DFT results

Compound & System & Functional & Remark & Result \\
\hline
freestanding HfO$_{2}$ membrane with (111) faces and 2 cation layers, derived from the polar oIII polymorph (Pca2_1) & c as the polar axis, uptake of 4 H$_{2}$O per surface plus transfer of 1 H⁺ from the positive to the negative surface, cell area 45 Å² & HSE06 on r2SCAN+rVV10 geometries & not checked against measurements; some molecules are loosely bound and turn easily; sensitive to the arrangement of H; the k-mesh can miss a band edge & ionisation energy (polarization's positive face) 6.95 eV; ionisation energy (polarization's negative face) 5.89 eV \\
freestanding (112)-oriented tetragonal ZrO$_{2}$ (P42/nmc) thin film with a thickness of 8 cation layers & hkl for a 3.6 × 3.6 × 5.2 Å cell, surface substitution of 1 × (2 N for 3 O) per 37 Å² cell per side & HSE06 on r2SCAN+rVV10 geometries & not checked against measurements; it may have no barrier to the lower form; only metastable; the k-mesh can miss a band edge & ionisation energy (face with the higher vacuum level) 5.89 eV; ionisation energy (face with the lower vacuum level) 5.70 eV; electron affinity (face with the higher vacuum level) 1.37 eV; electron affinity (face with the lower vacuum level) 1.19 eV; calculated band gap (counting any surface states) 4.5 eV \\
slab model of the monoclinic Hf$_{0.5}$Zr$_{0.5}$O$_{2}$ (-101) surface (P21/c, free-standing, 12 cation layers) & clean surfaces, Hf and Zr occupying alternate lattice planes & one-shot HSE06 on r2SCAN+rVV10 orbitals and geometries & this method missed its lab check; the k-mesh can miss a band edge & ionisation energy (from the bulk band edge, mean of both faces) 7.62 eV \\